Calculations on CrB-type niobium monoboride in Cmcm with r2SCAN meta-GGA yield a shear modulus of 210 GPa and a Young's modulus of 502 GPa.
Calculations on C4N6 in Cmce with r2SCAN+rVV10 yield a formation energy of 0.68 eV/atom.